formula & space group & system & functional & remark & result \\
\hline
Sb_4/GaN(10$\bar{1}$0) (clean surface) & - & best structure from the search, no reaction with the substrate & HSE06+D3(BJ)//r2SCAN+rVV10 & the same calculation in r2SCAN+rVV10 missed its lab check & E$_{b}$ = [n E$_{adatom}$/slab − E$_{cluster}$/slab − (n − 1) E$_{slab}$]/n 1.03 eV; binding energy per atom relative to free atoms (positive = bound) 3.53 eV; energy to split into supported clusters of 2 and 2 atoms 0.94 eV \\
association complex formed by RhF$_{6}$ and AlH$_{3}$ in the gas phase before they exchange ligands to yield RhHF$_{5}$ and AlH$_{2}$F & - & on the quartet potential energy surface & r2SCAN-D4//ωB97X-D3(BJ) & not checked against measurements & 298 K enthalpy referenced to the isolated reactants -341.8 kJ mol⁻¹ \\
gas-phase reaction InMe2(CF3) → InMe(CF3) + Me & - & - & a collision-limit estimate on ωB97M-V//PBE0-D3(BJ) & not checked against measurements & log10(k∞,max/s⁻¹) at 200 °C -12.6; log10(k∞,max/s⁻¹) at 300 °C -7.3; log10(k∞,max/s⁻¹) at 400 °C -3.6 \\
clean Mo(110) surface & - & reaction Ru(EtCp)2 → Ru(EtCp)* + EtCp* (Ru(EtCp)2 = bis(ethylcyclopentadienyl)ruthenium) at a full inhibitor layer of acetylacetone (enol) (bound by Hacac → C5H7O2* + ½ H2; 3.3 per nm²), in-plane cell area 1.54 nm², pressure of the gas 10 Pa & transition-state theory on optB88-vdW//r2SCAN+rVV10 & not checked against measurements; a surface atom is drawn up, over an unknown barrier; from a constrained structure, not a true saddle; its electronic state is in doubt; with estimated vibrations & decadic logarithm of the rate coefficient in s⁻¹ for reaction out of the adsorbed state at 250 °C -45.7 \\
F at an interstitial site in amorphous In-Ga-Zn oxide (In:Ga:Zn = 1:1:2 at. ratio) & - & fluoride site at q = -1, F–In bond lengths 2.14 and 2.17 Å, Fermi level at the CBM, referenced to ½F$_{2}$ & DD-PBE0 & a learned potential made the glass; not checked against measurements; one site in one model & charged-state formation energy (q = -1) -3.92 eV \\
ferroelectric orthorhombic hafnium oxide & - & migration of the arsenic interstitial, path: the lowest for long-range travel along one line, charge -1 & r2SCAN meta-GGA & a rival form or path lies close; not checked against measurements & minimum eigenvalue of ΔP$_{ij}$ = P$_{ij}$(saddle) − ⟨P$_{ij}$(ground state)⟩, averaged over orientations, P being the elastic dipole tensor (positive for expansion) -18.4 eV; intermediate principal component of the activation elastic dipole, saddle point minus orientation-averaged ground state (positive if it expands the crystal) -4.6 eV; largest eigenvalue of ΔP$_{ij}$ = P$_{ij}$(saddle) − ⟨P$_{ij}$(ground state)⟩ averaged over orientations (positive for lattice expansion) 8.0 eV \\
the gas-phase dissociative electron attachment e⁻ + TaPhF4 → TaPhF3⁻ + F & - & - & ωB97M-V//ωB97X-D3(BJ) & not checked against measurements & thermochemical threshold at 0 K 4.68 eV \\
subsurface B interstitial in Rh(111) & - & 1.8 B atoms/nm², lowest-energy site within 2.15 Å below the surface & rev-vdW-DF2 & - & largest atomic displacement in the host lattice 0.27 Å; host-lattice strain energy 0.94 eV \\
Ge (germanium) & Fd$\bar{3}$m, No. 227 & Zn dopant on the Ge lattice site at the Shockley partial with 30° between its line and Burgers vector, Burgers vector 1/6⟨112⟩, line along ⟨110⟩, glide plane (111), core structure: glide set, with its core atoms paired along the line, one defect per 16.1 Å of line & r2SCAN meta-GGA & this method missed its lab check in Si & binding energy to the dislocation in charge state -2 (positive = attractive) 0.35 eV \\
2×1 reconstruction of the clean Si(001) surface & - & reaction Ge (second layer) + Si (top layer) → Ge (top layer) + Si (second layer) (direct exchange between the top two layers; the two bonded atoms swap places directly, with no adatom or vacancy to help), 2.36 nm² slab cell & transition-state theory on r2SCAN+rVV10 & not checked against measurements; a bare dimer is flat rather than buckled in some state & log10 of the rate constant in s⁻¹ at 400 °C 1.0; log10 of the rate constant in s⁻¹ at 600 °C 3.8; log10 of the rate constant in s⁻¹ at 800 °C 5.6; log10 of the rate constant in s⁻¹ at 1000 °C 6.8 \\
amorphous InGaZnO_x (In/Ga/Zn molar ratio 1/3/2) & - & O atom (bonded to 2 Ga and 1 Zn; 3.87 Å from the defect) at interstitial H (charge -1; as a hydroxyl; nearest metals Zn at 2.5 Å, In at 2.7 Å, Ga at 2.8 Å, In at 2.8 Å and In at 3.0 Å) & HSE06 on r2SCAN geometries & such values missed their lab check; a learned potential made the glass; metals trap two of the electrons, and in HSE06 such forms are almost never as stable as charge +1; includes a lasting rearrangement of the glass & C_Q (e²qQ/h) of ¹⁷O 5.53 MHz \\
neutral B atom interacting with a neutral Hg atom in vacuum & - & lowest electronic state found, classical scattering, repulsive part of the potential, vs. center-of-mass energy & scalar-relativistic MP2 & not checked against measurements & cross section for momentum transfer at an energy of 100 eV 2.74 Å²; cross section for momentum transfer at an energy of 300 eV 1.61 Å²; cross section for momentum transfer at an energy of 1000 eV 0.775 Å²; cross section for momentum transfer at an energy of 3000 eV 0.350 Å² \\
bond cleavage in Ta(CH$_{3}$)(NH)Cl$_{2}$* yielding Ta(CH$_{3}$)NCl$_{2}$* + H* on ε-TaN(10$\bar{1}$1) terminated by N atoms & - & - & RPBE//rev-vdW-DF2 & the barrier may be far too high, as the path may not begin at the reactant's lowest pose & activation energy (E$_{a}$) relative to the adsorbed reactant state 1.36 eV \\
single-layer MoSe$_{2}$ capped with one H-WSTe layer (Te-W-S, S outermost) in AbA-BaB stacking order & - & registry given bottom first, anions in caps, strained to a shared lattice constant a & DFT-LDA & not checked against measurements & computed band-gap energy 0.79 eV \\
TiF$_{4}$ on Ru(0001) bearing a (2×2) quarter layer of O at hcp sites & - & molecularly adsorbed at 0.99 per nm² & vdW-DF2 & not checked against measurements; a bond of the surface opens & binding energy to the surface (negative if bound) -0.59 eV \\
ordered inverse spinel zinc orthostannate & P4$_{1}$22, No. 91 & point defect Ag$_{Sn}$ & DD-RSH-CAM & - & PL FWHM (300 K, electron capture, initial charge 0) 0.70 eV \\
bare NiSi(010), in the setting Pnma, whose b is the shortest axis & - & Ru atom (in O3Ru; bonded to 3 O, and to 3 Si and 2 Ni of the surface) of reacted RuO4 (split into O3Ru (on Ni and Si) and O (on Si)), coverage 0.89 per nm² & r2SCAN ΔSCF on r2SCAN+rVV10 geometries & not checked against measurements; the thin slab distorts; the surface is metastable, as it has a lower form; other products may be lower; less sure for a transition metal in a compound & Ru 3d5/2 binding energy shift relative to Ru bonded to 4 O in gas-phase RuO$_{4}$, with the work function of the adsorbate-free surface added -10.76 eV; initial-state Ru 3d5/2 CLS vs Ru bonded to 4 O in RuO$_{4}$(g), after adding Φ of the adsorbate-free surface -6.38 eV; screening contribution to the Ru 3d5/2 binding energy shift with respect to Ru bound to 4 O in gaseous RuO$_{4}$, with the work function of the adsorbate-free surface added -4.38 eV \\
the gas-phase reaction Mg(OSiMe3)2 → Mg(OSiMe3) + OSiMe3 & - & - & a collision-limit estimate on ωB97M(2)//PBE0-D3(BJ) & not checked against measurements & log10(k∞,max/s⁻¹) at 200 °C -32.7; log10(k∞,max/s⁻¹) at 300 °C -23.6; log10(k∞,max/s⁻¹) at 400 °C -17.2 \\
gas-phase reaction TiCl(OiPr)3 → Ti(OiPr)3 + Cl & - & - & a collision-limit estimate on ωB97M(2)//PBE0-D3(BJ) & not checked against measurements & log10(k∞,max/s⁻¹) at 200 °C -29.2; log10(k∞,max/s⁻¹) at 300 °C -21.0; log10(k∞,max/s⁻¹) at 400 °C -15.2 \\
low-density a-InGaZnO$_{4}$ (ρ = 5.53 g/cm³) & - & O atom (bonded to 1 In, 1 Ga and 1 Zn; 2.67 Å from the defect) at an O vacancy (charge +2; the missing O was bonded to 1 In and 2 Ga; nearest metals In at 2.1 Å, Ga at 2.6 Å, Ga at 2.6 Å, In at 3.3 Å and Zn at 3.4 Å) & r2SCAN meta-GGA & not checked against measurements; a learned potential made the glass; without the cell's charged background, about 0.2 eV higher per unit of positive charge; with the core hole its sign may differ & initial-state ΔBE(O 1s) vs. the O mean in the defect-free film -0.11 eV; initial-state O 1s core-level shift (CLS) from the same atom's binding energy in the pristine structure 0.04 eV \\
interstitial H at the coincidence interface of Si-terminated CoSi2(111) with bcc Ta(110) & - & one solute atom per 1.22 nm², matched at 5:8 surface cells, rotated by 24.7°, Ta strained by 0.5% and -1.5% & GGA-PBEsol & not checked against measurements; an idealized interface, with no sites tried inside the Ta & interstitial segregation energy from bulk CoSi$_{2}$ at the lowest-energy segregation site (negative if exothermic) -1.14 eV \\
Al(CH$_{3}$)$_{2}$ClF* -> Al(CH$_{3}$)$_{2}$F* + Cl* on γ-TiAl(110) with Al termination & - & - & r2SCAN+rVV10//rev-vdW-DF2 & this method puts whole depositions too far uphill; the slab's lower magnetic state isn't used & energy change of the surface reaction, each species adsorbed on its own 0.12 eV \\
the bcc W(110) / 1 atomic plane of bcc Mo(110) / bcc W(110) junction & - & listed from the bottom up, strained by up to 0.4%, close-packed rows parallel & PBEsol + Landauer transport & the same calculation in r2SCAN missed its lab check on sharp joins of pure metals; an idealized interface & specific resistance 0.0917 fΩ m²; electron reflection coefficient R (mean) 7.54 %; area-normalised Landauer conductance, G/A 0.8229 ×10¹⁵ S/m² \\
Ge DB backed by three Ge atoms near the Ge(001)/Al$_{2}$O$_{3}$ interface & - & 0.7 Å into the Ge from interface 1, the upper (001) face of Ge against Al2O3, total charge 0, reaction: among the atoms of Ge• + HF, a step that breaks Ge-Ge and O-H and forms Ge-H and Ge-O & r2SCAN meta-GGA & one path at one site in one model; a more direct path may be much lower; the end is hardly a minimum; only H's modes are counted, with one too many at the saddle; not checked against measurements & ZPE correction to E$_{a}$,fwd with ordinary hydrogen (protium) -0.134 eV; zero-point energy contribution to the forward reaction barrier for deuterium -0.095 eV; ZPE correction to the reverse activation energy (H) -0.014 eV; ΔZPE of the reverse barrier with deuterium -0.010 eV; zero-point energy of the products minus that of the reactants, with hydrogen -0.120 eV; reaction ZPE change, products minus reactants, with D -0.085 eV \\